Simulation summary

Crystal	Space group	System	Theory	Result
ordered Ge0.5625Si0.4375	Pm	ε_biax = -1.2% in the (100) plane	Tersoff (force field)	total energy per atom referenced to zero strain 3.618 meV atom⁻¹; average in-plane stress (tensile positive) -2.288 GPa
CaZnSi2O6 clinopyroxene	-	+1.5% shear deformation between [100] and [010]	PET-OMat-S (machine-learned potential)	total energy per atom referenced to zero strain 0.359 meV atom⁻¹; shear stress component 0.642 GPa
ordered In0.8Ga0.2P0.6As0.4	R3m	ε_biax = -1.2% in the (0001) plane	PET-MAD-S 1.6 (machine-learned potential)	total energy per atom referenced to zero strain 3.010 meV atom⁻¹; average in-plane stress (tensile positive) -1.597 GPa
Hf2Ti2CN3	R3m	ε_biax = +2% in the (0001) plane	PET-OMat-S (machine-learned potential)	total energy per atom referenced to zero strain 13.10 meV atom⁻¹; average in-plane stress (tensile positive) 9.458 GPa